Relaxed structures from a DFT study of interstitial C near the interface of nitrided SiO2 on 4H-SiC(11-20)

They can include metastable forms and reference structures, such as a clean host or a free molecule. Learned potentials proposed many of the starting structures, and made any amorphous part.

A periodic cell (C69H4N12O60Si107), relaxed in r2SCAN:
252
Lattice="10.6618 0 0 0 10.0772 0 0.2082 1.0451 27.3764" pbc="T T T"
Si 2.633 0.109 0.54
C 2.716 2.012 0.465
Si 0.942 2.83 0.581
Si 4.572 5.288 0.602
Si 9.867 5.37 0.646
Si 8.024 0.392 0.716
Si 6.209 7.802 0.71
C 6.316 9.665 0.688
Si 6.266 2.826 0.774
N 0.765 4.611 0.759
Si 0.917 7.816 0.752
N 0.997 9.567 0.831
N 7.864 2.145 0.897
N 6.161 4.591 0.935
N 4.629 7.005 0.905
N 9.988 7.118 0.893
C 3.309 4.491 1.752
C 0.05 2.118 2.111
C 8.915 4.667 2.124
Si 1.693 5.272 2.077
C 3.624 9.625 2.111
Si 0.087 0.226 2.155
Si 5.388 0.242 2.183
C 5.362 2.109 2.216
Si 3.566 2.672 2.158
Si 8.918 2.775 2.166
Si 7.154 5.293 2.214
C 1.871 7.13 2.205
C 7.205 7.178 2.162
Si 3.655 7.718 2.212
Si 8.983 7.8 2.182
C 8.971 9.7 2.151
C 4.014 4.372 2.934
Si 2.722 0.208 3.697
Si 8.094 0.273 3.731
C 2.679 2.09 3.711
C 8.08 2.169 3.748
Si 0.931 2.746 3.696
C 0.965 4.65 3.71
Si 9.838 5.287 3.722
Si 0.966 7.793 3.747
C 0.945 9.676 3.729
C 6.315 9.723 3.729
Si 6.271 2.785 3.75
C 6.428 4.686 3.839
C 9.84 7.187 3.75
C 4.569 7.258 3.812
Si 6.344 7.851 3.751
Si 4.742 5.439 4.076
Si 3.621 2.785 5.237
Si 0.086 0.254 5.276
Si 5.412 0.272 5.269
C 0.075 2.148 5.268
C 5.398 2.166 5.283
Si 8.966 2.775 5.288
C 9.014 4.664 5.303
Si 1.857 5.306 5.275
Si 7.269 5.309 5.348
C 1.867 7.198 5.283
C 7.213 7.204 5.297
Si 8.983 7.824 5.294
Si 3.64 7.851 5.32
C 3.629 9.723 5.27
C 8.97 9.71 5.277
C 3.629 4.686 5.397
Si 2.744 0.278 6.817
Si 8.079 0.268 6.818
C 2.747 2.167 6.813
C 8.071 2.162 6.829
Si 0.971 2.779 6.81
Si 6.293 2.789 6.824
C 0.984 4.67 6.824
Si 9.883 5.302 6.836
C 9.869 7.198 6.83
Si 0.98 7.823 6.826
Si 6.311 7.832 6.829
C 0.973 9.71 6.826
C 6.299 9.718 6.813
C 6.312 4.681 6.854
Si 4.529 5.312 6.905
C 4.533 7.207 6.852
C 0.08 2.159 8.357
C 5.407 2.165 8.358
Si 3.629 2.783 8.367
Si 8.964 2.782 8.369
C 3.637 4.671 8.41
C 8.974 4.672 8.37
Si 1.864 5.302 8.369
Si 7.2 5.308 8.384
C 1.869 7.198 8.36
C 7.201 7.202 8.361
Si 3.641 7.832 8.382
Si 8.977 7.823 8.364
C 3.634 9.72 8.364
C 8.97 9.712 8.36
Si 0.085 10.342 8.37
Si 5.413 10.349 8.353
C 2.738 2.159 9.917
C 8.07 2.16 9.913
Si 0.959 2.777 9.905
Si 6.293 2.788 9.896
C 0.967 4.667 9.903
C 6.304 4.677 9.916
Si 4.53 5.307 9.929
Si 9.854 5.298 9.911
C 4.539 7.204 9.918
C 9.868 7.194 9.897
Si 0.983 7.818 9.897
Si 6.315 7.827 9.897
C 0.973 9.708 9.923
C 6.304 9.715 9.884
Si 2.748 10.342 9.914
Si 8.083 10.343 9.902
C 5.408 2.171 11.428
C 10.731 2.151 11.444
Si 1.861 5.29 11.438
C 1.877 7.197 11.421
C 7.206 7.206 11.426
Si 8.993 7.822 11.433
C 8.966 9.714 11.444
Si 5.424 10.347 11.416
Si 3.619 2.787 11.462
Si 8.947 2.769 11.467
C 3.646 4.679 11.456
C 8.953 4.663 11.455
Si 7.181 5.309 11.452
Si 3.657 7.823 11.459
C 3.637 9.72 11.46
Si 10.744 10.331 11.476
C 8.045 2.147 13.045
C 2.692 2.165 13.043
Si 0.916 2.742 13.015
Si 6.277 2.792 12.986
C 0.957 4.646 12.984
C 6.293 4.682 13.028
Si 4.508 5.311 13.014
Si 9.871 5.304 12.967
C 4.58 7.194 13.025
C 9.914 7.191 12.965
Si 1.021 7.809 12.977
Si 6.345 7.819 12.984
C 6.318 9.714 12.955
Si 8.095 10.319 13.013
Si 2.73 10.358 13.009
C 0.976 9.697 13.076
N 2.039 7.126 14.245
N 10.601 2.021 14.329
N 5.249 2.162 14.262
N 3.517 4.645 14.327
N 7.348 7.158 14.285
Si 1.907 5.39 14.42
Si 8.961 7.836 14.445
N 9.033 9.598 14.35
Si 5.37 10.475 14.373
Si 9.017 2.783 14.543
Si 3.667 2.891 14.475
Si 7.266 5.398 14.477
Si 3.614 7.842 14.487
C 3.673 9.707 14.487
C 9.023 4.687 14.552
Si 10.623 10.344 14.56
H 3.165 10.065 15.393
O 6.367 10.124 15.582
O 0.944 5.173 15.738
H 8.436 2.288 15.81
O 6.486 4.942 15.819
O 9.667 7.127 15.757
Si 10.003 5.515 15.923
O 4.207 7.329 15.91
O 3.165 2.528 15.999
O 0.47 9.886 16.066
O 4.173 4.682 17.137
Si 5.757 5.051 17.239
Si 6.415 10.017 17.163
Si 3.354 3.319 17.419
O 9.561 5.058 17.412
Si 4.656 7.598 17.436
O 5.157 9.121 17.631
O 7.795 9.329 17.572
Si 0.545 9.963 17.699
O 6.438 1.412 17.776
O 5.855 6.566 17.78
O 0.389 1.44 18.085
O 1.916 3.567 18.086
O 6.425 3.997 18.26
O 1.967 9.433 18.259
O 4.24 2.497 18.509
O 3.435 7.332 18.461
O 10.098 9.133 18.558
Si 5.848 2.56 18.718
Si 0.95 2.638 18.994
Si 9.892 5.006 18.992
Si 8.543 9.263 18.995
O 0.452 6.023 19.33
Si 2.748 8.504 19.336
O 10.333 3.516 19.439
O 7.906 7.996 19.766
O 8.633 5.467 19.91
O 8.272 10.562 19.937
O 3.946 9.317 20.049
O 1.811 2.086 20.241
O 6.319 2.312 20.227
O 1.791 7.903 20.499
Si 0.669 6.777 20.752
Si 8.441 6.848 20.755
Si 7.216 1.178 20.959
O 9.903 7.39 21.232
Si 4.561 9.764 21.469
O 6.148 10.127 21.455
Si 2.332 1.783 21.725
O 3.743 1.02 21.849
O 1.045 5.71 21.918
O 7.454 6.619 22.003
O 8.077 1.927 22.112
O 1.162 0.906 22.438
O 4.285 8.557 22.508
O 2.592 3.134 22.58
O 9.71 4.076 22.647
O 7.017 4.192 22.879
Si 8.339 3.251 23.02
Si 0.198 5.125 23.176
Si 6.821 5.763 23.238
O 5.281 6.265 23.487
Si 4.903 7.831 23.807
O 10.169 6.318 23.992
Si 0.993 10.793 24.036
O 6.337 8.506 24.066
Si 2.316 3.337 24.163
O 1.235 4.521 24.253
O 10.101 10.694 24.4
O 1.857 9.524 24.502
O 8.561 2.767 24.557
O 7.647 5.955 24.624
O 1.629 2.008 24.777
O 3.643 3.633 25.018
O 8.846 8.235 24.992
O 7.531 10.501 25.009
Si 9.045 6.635 25.084
O 3.945 8.123 25.092
Si 8.872 1.309 25.175
Si 7.397 8.912 25.184
Si 2.807 9.091 25.735
Si 4.068 3.912 26.554
O 4.206 5.569 26.647
O 9.406 6.119 26.571
O 6.901 8.361 26.619
O 3.389 10.381 26.581
O 9.165 1.294 26.759
O 5.628 3.429 26.808
H 0.371 3.541 26.75
O 1.847 8.302 26.776
H 5.98 11.06 27.178

A periodic cell (C69H4N12O60Si107, charge +1, net moment 1 μB), relaxed in r2SCAN:
252
Lattice="10.6618 0 0 0 10.0772 0 0.2082 1.0451 27.3764" pbc="T T T"
C 2.705 2.134 0.538
Si 2.626 0.179 0.569
Si 0.925 2.882 0.606
Si 9.971 5.414 0.613
Si 6.17 7.88 0.628
Si 8.005 0.43 0.704
Si 0.939 7.867 0.744
C 6.281 9.736 0.655
Si 6.253 2.87 0.801
N 0.865 4.651 0.788
Si 4.564 5.316 0.759
N 0.997 9.627 0.837
N 7.834 2.177 0.912
N 6.192 4.633 0.947
N 4.617 7.061 0.889
N 10.017 7.163 0.866
Si 7.304 5.457 1.986
C 7.226 7.289 2.043
C 0.025 2.151 2.128
C 3.486 4.634 2.143
C 8.98 4.694 2.066
Si 9 7.855 2.139
C 3.599 9.653 2.116
C 8.961 9.741 2.143
Si 5.352 0.231 2.174
Si 0.074 0.263 2.16
C 5.304 2.11 2.225
Si 3.536 2.729 2.176
Si 8.89 2.8 2.168
Si 1.761 5.282 2.151
C 1.857 7.161 2.202
Si 3.628 7.757 2.187
Si 2.709 0.209 3.706
Si 8.069 0.241 3.732
C 2.678 2.113 3.722
Si 0.903 2.758 3.718
C 0.925 4.651 3.729
C 6.828 5.072 3.717
Si 4.215 5.265 3.718
Si 9.83 5.301 3.715
C 4.502 7.134 3.745
C 9.814 7.201 3.728
Si 0.948 7.799 3.743
Si 6.304 7.763 3.703
C 0.928 9.691 3.731
C 6.271 9.672 3.722
C 8.029 2.168 3.762
Si 6.176 2.51 3.816
C 5.768 4.297 3.781
Si 0.065 0.243 5.284
C 0.047 2.134 5.274
Si 3.563 2.717 5.294
Si 8.939 2.757 5.309
C 3.538 4.617 5.317
C 9.042 4.645 5.32
Si 1.778 5.268 5.304
C 1.825 7.16 5.281
C 7.197 7.221 5.297
Si 3.606 7.773 5.289
Si 8.974 7.824 5.289
C 3.591 9.652 5.261
C 8.948 9.702 5.276
Si 5.369 10.242 5.306
C 5.325 2.033 5.36
Si 7.359 5.364 5.442
C 2.701 2.113 6.834
C 8.046 2.129 6.836
Si 0.932 2.745 6.835
Si 6.269 2.735 6.837
C 6.29 4.638 6.797
Si 4.498 5.273 6.819
C 4.505 7.164 6.822
C 9.844 7.172 6.826
Si 0.954 7.795 6.832
Si 6.278 7.799 6.841
C 0.942 9.68 6.828
C 6.279 9.668 6.831
Si 2.716 10.298 6.826
Si 8.055 10.312 6.83
C 0.957 4.633 6.855
Si 9.878 5.277 6.868
C 5.383 2.131 8.367
C 10.709 2.124 8.367
Si 3.605 2.748 8.376
Si 8.937 2.749 8.386
C 3.626 4.638 8.36
C 8.944 4.639 8.371
Si 1.851 5.271 8.379
Si 7.169 5.268 8.382
C 1.846 7.166 8.356
C 7.174 7.159 8.354
Si 3.619 7.79 8.374
Si 8.951 7.791 8.368
C 3.612 9.678 8.362
C 8.943 9.679 8.363
Si 5.387 10.313 8.366
Si 10.72 10.308 8.382
C 2.715 2.127 9.917
C 8.044 2.128 9.919
Si 0.936 2.746 9.915
Si 6.269 2.753 9.908
C 0.948 4.636 9.903
C 6.278 4.641 9.903
Si 4.506 5.272 9.907
Si 9.832 5.268 9.918
C 4.515 7.169 9.906
C 9.844 7.163 9.893
Si 0.961 7.787 9.901
Si 6.29 7.792 9.899
C 0.949 9.677 9.925
C 6.281 9.68 9.887
Si 2.725 10.308 9.919
Si 8.058 10.311 9.912
C 5.385 2.139 11.431
C 10.708 2.122 11.447
C 3.625 4.649 11.438
Si 1.839 5.26 11.441
Si 7.158 5.279 11.449
C 1.854 7.167 11.419
C 7.183 7.175 11.42
Si 8.97 7.793 11.436
C 8.944 9.684 11.446
Si 5.401 10.315 11.425
Si 8.925 2.738 11.476
Si 3.596 2.757 11.468
C 8.931 4.633 11.454
Si 3.635 7.792 11.458
C 3.614 9.689 11.459
Si 10.722 10.302 11.485
C 2.671 2.139 13.044
C 8.023 2.119 13.047
Si 0.896 2.716 13.021
Si 6.255 2.765 12.991
C 0.937 4.619 12.982
C 6.271 4.654 13.018
Si 4.487 5.284 13.006
Si 9.85 5.277 12.97
C 4.558 7.166 13.019
C 9.893 7.164 12.962
Si 1 7.783 12.981
Si 6.323 7.791 12.985
C 6.296 9.685 12.957
Si 2.709 10.331 13.015
Si 8.073 10.292 13.02
C 0.955 9.671 13.08
N 2.02 7.1 14.242
N 10.578 1.999 14.328
N 5.228 2.136 14.262
N 3.497 4.62 14.315
N 7.328 7.131 14.278
Si 1.887 5.365 14.42
Si 8.94 7.812 14.446
N 9.014 9.573 14.35
Si 5.351 10.45 14.381
Si 8.996 2.76 14.549
Si 3.648 2.868 14.48
Si 7.246 5.372 14.473
Si 3.594 7.816 14.489
C 3.654 9.682 14.488
C 9.002 4.662 14.55
Si 10.602 10.323 14.57
H 3.145 10.036 15.395
O 6.36 10.109 15.582
O 0.922 5.148 15.733
H 8.415 2.263 15.814
O 6.459 4.915 15.805
O 9.65 7.104 15.752
Si 9.982 5.493 15.924
O 4.189 7.313 15.911
O 3.147 2.516 16.003
O 0.445 9.886 16.078
O 4.157 4.678 17.127
Si 5.742 5.041 17.232
Si 6.406 10.013 17.166
Si 3.336 3.319 17.421
O 9.532 5.04 17.408
Si 4.651 7.588 17.436
O 5.152 9.111 17.626
O 7.794 9.342 17.58
Si 0.537 9.965 17.712
O 6.412 1.41 17.773
O 5.854 6.557 17.763
O 0.394 1.438 18.114
O 1.897 3.578 18.077
O 1.966 9.424 18.242
O 6.412 3.992 18.253
O 4.22 2.501 18.515
O 3.441 7.329 18.472
O 10.092 9.137 18.575
Si 5.83 2.56 18.717
Si 0.943 2.655 19.005
Si 9.869 5.01 18.989
Si 8.536 9.277 19.007
O 0.428 6.038 19.304
Si 2.748 8.509 19.33
O 10.319 3.527 19.446
O 7.889 8.014 19.778
O 8.613 5.478 19.907
O 8.271 10.579 19.946
O 3.933 9.339 20.046
O 6.308 2.323 20.226
O 1.819 2.147 20.261
O 1.782 7.913 20.488
Si 0.659 6.788 20.725
Si 8.43 6.859 20.755
Si 7.208 1.196 20.96
O 9.897 7.394 21.224
Si 4.555 9.786 21.461
O 6.142 10.141 21.453
Si 2.352 1.836 21.735
O 3.745 1.044 21.852
O 1.045 5.712 21.884
O 7.455 6.631 22.016
O 8.057 1.953 22.122
O 1.169 0.984 22.462
O 4.279 8.581 22.508
O 2.642 3.176 22.609
O 9.683 4.119 22.625
O 6.999 4.218 22.921
Si 8.326 3.282 23.015
Si 0.184 5.156 23.139
Si 6.827 5.795 23.263
O 5.294 6.309 23.539
Si 4.933 7.888 23.803
O 10.179 6.37 23.949
O 6.384 8.555 23.998
Si 1.023 10.854 24.054
Si 2.313 3.399 24.173
O 1.198 4.549 24.238
O 10.138 10.728 24.441
O 1.906 9.593 24.51
O 8.589 2.809 24.555
O 7.673 5.995 24.645
O 1.657 2.064 24.813
O 8.874 8.277 25.009
O 7.555 10.546 24.998
O 3.602 3.756 25.073
Si 9.081 6.676 25.064
O 4.02 8.233 25.116
Si 7.42 8.955 25.137
Si 8.893 1.354 25.171
Si 2.859 9.18 25.74
O 9.505 6.154 26.546
Si 4.037 4.013 26.597
O 6.868 8.416 26.559
O 3.398 10.498 26.599
O 9.159 1.349 26.766
O 5.59 3.51 26.845
H 0.378 3.602 26.762
O 4.121 5.642 26.822
O 1.905 8.381 26.784
H 5.953 1.1 27.16

A periodic cell (C69H4N12O60Si107, charge +1, net moment 1 μB), relaxed in r2SCAN:
252
Lattice="10.6618 0 0 0 10.0772 0 0.2082 1.0451 27.3764" pbc="T T T"
Si 4.659 5.484 0.464
Si 2.621 0.173 0.575
C 2.724 2.173 0.577
Si 0.897 2.871 0.607
Si 9.796 5.41 0.62
Si 8.031 0.451 0.713
N 0.683 4.635 0.738
Si 0.884 7.879 0.728
Si 6.263 7.895 0.686
C 6.333 9.74 0.688
Si 6.248 2.879 0.792
N 4.666 7.181 0.797
N 0.985 9.635 0.835
N 7.845 2.199 0.912
N 6.141 4.653 0.915
N 9.963 7.156 0.874
C 3.292 5.027 1.612
Si 1.556 5.349 2.044
C 0.029 2.139 2.129
C 8.885 4.691 2.125
C 3.617 9.66 2.124
Si 5.4 0.24 2.204
Si 0.067 0.25 2.173
Si 8.897 2.801 2.186
Si 7.133 5.314 2.214
C 1.826 7.194 2.183
C 7.196 7.197 2.152
Si 3.646 7.742 2.163
Si 8.97 7.819 2.183
C 8.958 9.72 2.151
C 5.377 2.122 2.265
Si 3.576 2.518 2.279
C 3.804 4.328 2.608
Si 2.706 0.165 3.743
Si 8.08 0.251 3.743
Si 0.912 2.741 3.717
C 0.948 4.646 3.686
Si 9.805 5.289 3.724
C 4.526 7.146 3.739
C 9.823 7.186 3.745
Si 6.31 7.803 3.739
C 0.924 9.677 3.739
C 6.294 9.687 3.737
C 2.664 2.041 3.791
C 8.078 2.15 3.763
Si 6.297 2.753 3.795
C 6.375 4.65 3.814
Si 0.941 7.8 3.756
Si 4.655 5.275 3.942
Si 0.066 0.24 5.294
Si 5.402 0.23 5.288
C 0.06 2.136 5.277
C 5.389 2.128 5.303
Si 3.606 2.727 5.311
Si 8.953 2.759 5.308
C 3.617 4.628 5.338
C 8.982 4.648 5.291
Si 1.84 5.277 5.263
Si 7.224 5.285 5.338
C 1.847 7.168 5.272
C 7.185 7.177 5.283
Si 3.628 7.779 5.293
Si 8.958 7.804 5.297
C 3.626 9.66 5.275
C 8.952 9.69 5.282
C 2.728 2.121 6.841
C 8.06 2.136 6.837
Si 0.954 2.753 6.827
Si 6.284 2.756 6.846
C 0.968 4.643 6.81
C 6.295 4.647 6.844
Si 9.86 5.279 6.834
C 4.515 7.164 6.83
C 9.849 7.173 6.824
Si 0.962 7.793 6.827
Si 6.292 7.797 6.829
C 0.957 9.682 6.828
C 6.286 9.684 6.82
Si 2.732 10.304 6.833
Si 8.064 10.318 6.832
Si 4.515 5.272 6.877
C 0.065 2.131 8.362
C 5.393 2.133 8.368
Si 3.617 2.751 8.389
Si 8.951 2.756 8.383
C 3.621 4.64 8.387
C 8.959 4.646 8.365
Si 1.847 5.275 8.366
Si 7.184 5.28 8.384
C 1.852 7.169 8.353
C 7.184 7.173 8.355
Si 3.627 7.795 8.377
Si 8.96 7.796 8.368
C 3.622 9.683 8.368
C 8.956 9.685 8.364
Si 0.07 10.314 8.382
Si 5.399 10.317 8.365
C 2.724 2.131 9.925
C 8.057 2.134 9.917
Si 0.945 2.751 9.915
Si 6.28 2.761 9.908
C 0.954 4.641 9.898
C 6.289 4.649 9.91
Si 4.515 5.279 9.921
Si 9.839 5.273 9.913
C 4.523 7.175 9.91
C 9.852 7.168 9.894
Si 0.968 7.792 9.9
Si 6.3 7.799 9.899
C 0.959 9.682 9.925
C 6.291 9.686 9.887
Si 2.735 10.312 9.923
Si 8.069 10.317 9.911
C 5.394 2.146 11.432
C 10.717 2.128 11.446
C 3.632 4.655 11.448
Si 1.847 5.266 11.439
C 1.863 7.173 11.418
C 7.191 7.181 11.423
Si 8.978 7.799 11.436
C 8.953 9.69 11.447
Si 5.411 10.322 11.424
Si 8.933 2.745 11.475
Si 3.605 2.763 11.473
C 8.938 4.639 11.453
Si 7.166 5.285 11.453
Si 3.643 7.798 11.461
C 3.624 9.694 11.463
Si 10.73 10.307 11.485
C 2.678 2.144 13.047
C 8.032 2.126 13.048
Si 0.903 2.721 13.02
Si 6.264 2.771 12.993
C 0.944 4.625 12.981
C 6.279 4.661 13.025
Si 4.494 5.29 13.012
Si 9.857 5.283 12.968
C 4.566 7.172 13.022
C 9.901 7.17 12.963
Si 1.007 7.788 12.98
Si 6.331 7.798 12.986
C 6.304 9.692 12.957
Si 2.716 10.337 13.016
Si 8.081 10.298 13.02
C 0.962 9.676 13.08
N 2.026 7.105 14.242
N 10.586 2.004 14.329
N 5.235 2.142 14.264
N 3.503 4.625 14.321
N 7.336 7.138 14.281
Si 1.894 5.371 14.42
Si 8.948 7.818 14.446
N 9.021 9.579 14.351
Si 5.356 10.456 14.379
Si 9.004 2.765 14.549
Si 3.654 2.873 14.482
Si 7.253 5.379 14.477
Si 3.601 7.822 14.491
C 3.66 9.687 14.489
C 9.009 4.668 14.551
Si 10.609 10.328 14.567
H 3.151 10.042 15.396
O 6.36 10.11 15.583
O 0.928 5.154 15.734
H 8.423 2.269 15.814
O 6.469 4.928 15.816
O 9.657 7.112 15.753
Si 9.989 5.5 15.923
O 4.196 7.32 15.914
O 3.151 2.519 16.006
O 0.454 9.885 16.075
O 4.159 4.683 17.13
Si 5.743 5.047 17.238
Si 6.406 10.019 17.166
Si 3.335 3.325 17.421
O 9.537 5.05 17.409
Si 4.65 7.594 17.441
O 5.158 9.114 17.636
O 7.802 9.361 17.573
Si 0.539 9.973 17.708
O 6.405 1.417 17.773
O 5.849 6.561 17.777
O 0.386 1.45 18.096
O 1.895 3.587 18.076
O 6.41 3.997 18.261
O 1.966 9.443 18.254
O 4.215 2.509 18.521
O 3.431 7.336 18.469
O 10.097 9.146 18.575
Si 5.825 2.564 18.719
Si 0.935 2.662 18.993
Si 9.866 5.016 18.989
Si 8.54 9.287 18.999
O 0.423 6.042 19.318
Si 2.741 8.513 19.334
O 10.314 3.531 19.444
O 7.89 8.02 19.759
O 8.606 5.481 19.906
O 8.269 10.582 19.948
O 3.933 9.331 20.052
O 1.806 2.142 20.249
O 6.301 2.32 20.228
O 1.773 7.919 20.492
Si 0.648 6.795 20.736
Si 8.419 6.867 20.742
Si 7.204 1.196 20.959
O 9.882 7.397 21.232
Si 4.55 9.797 21.461
O 6.14 10.139 21.46
Si 2.337 1.831 21.721
O 3.743 1.061 21.835
O 1.033 5.727 21.903
O 7.418 6.653 21.988
O 8.049 1.954 22.123
O 1.16 0.964 22.44
O 4.256 8.613 22.526
O 2.613 3.168 22.603
O 9.683 4.108 22.631
O 6.986 4.23 22.882
Si 8.31 3.289 23.008
Si 0.177 5.151 23.153
Si 6.788 5.805 23.223
O 5.256 6.322 23.503
Si 4.894 7.893 23.811
O 10.154 6.34 23.981
Si 0.981 10.846 24.03
O 6.33 8.562 24.071
Si 2.292 3.378 24.17
O 1.208 4.556 24.246
O 10.092 10.742 24.403
O 1.857 9.587 24.505
O 8.547 2.826 24.556
O 7.614 6.009 24.611
O 1.607 2.054 24.795
O 8.856 8.281 24.939
Si 9.02 6.678 25.046
O 7.533 10.557 25.023
O 3.59 3.675 25.08
O 3.964 8.216 25.121
Si 8.869 1.373 25.17
Si 7.417 8.965 25.158
Si 2.813 9.186 25.734
Si 4.065 4.002 26.576
O 4.236 5.654 26.614
O 9.343 6.168 26.552
O 6.978 8.417 26.62
O 3.362 10.506 26.587
H 0.417 3.517 26.746
O 9.17 1.369 26.76
O 5.599 3.472 26.843
O 1.862 8.384 26.779
H 5.988 1.048 27.181
